Simulation summary

With GGA-PBEsol, we obtain for orthorhombic TiTaAl6 (#65) (under biaxial strain of -2% in the (001) plane) a density of states N(E) averaged over approximately E_F ± 0.2 eV of 0.298 states/eV per atom, a ΔE vs. the undeformed cell of 13.66 meV/atom and a half-trace of the in-plane stress tensor (compression negative) of -7.214 GPa.

Calculations on cubic CuIn (#221) with GGA-PBE yield a density of states N(E) averaged over approximately E_F ± 0.2 eV of 0.408 states/eV per atom and a ΔE (vs. P4/mmm phase) of 6.34 meV/atom.

With PET-OMAD-S (machine-learned potential), we obtain for cubic perovskite RbZnF3 (Pm-3m) (+2% biaxial strain in the (110) plane) a ΔE vs. the undeformed cell of 4.545 meV/atom and a half-trace of the in-plane stress tensor (compression negative) of 2.556 GPa.

With CHGNet 0.3.0 (machine-learned potential), we obtain for Cd3S2Te (P3m1) (-3% biaxial strain in the (0001) plane) a ΔE vs. the undeformed cell of 7.503 meV/atom and a half-trace of the in-plane stress tensor (compression negative) of -1.343 GPa.

With GGA-PBE, we obtain for KCa4AsO3 (P-6m2) (-3% biaxial strain in the (10-10) plane) a hole effective mass m_h* harmonically averaged over directions of 2.239 m_0, a ΔE vs. the undeformed cell of 9.039 meV/atom and a half-trace of the in-plane stress tensor (compression negative) of -1.951 GPa.

With vdW-DF-cx, we obtain for hexagonal WSeTe (#186) a theoretical bandgap energy of 0.7 eV.

With GGA-PBEsol, we obtain for Sc2GaAlO6 (P-6m2) (-1.2% biaxial strain in the (11-20) plane) a theoretical bandgap energy of 3.3 eV.

Calculations on cubic BaSrFeH6 (#216) with DFT-LDA yield a formation energy of -0.7 eV/atom.

With GGA-PBEsol, we obtain for B6P (R-3m) (+1% biaxial strain in the (10-10) plane) a static relative permittivity of 8.

Calculations on SnGe3Si2N8 (Pm) (+2.4% uniaxial strain along [100], other dimensions held) with GGA-PBEsol yield a tension-positive uniaxial stress of 6.479 GPa.

Calculations on La2Ni2GaAs (Imm2) with GGA-PBEsol yield a cell volume per atom of 20 A^3/atom.

Calculations on rhombohedral CdZrN2 (#166) with revTPSS yield a hole effective mass m_h* harmonically averaged over directions of 0.610 m_0.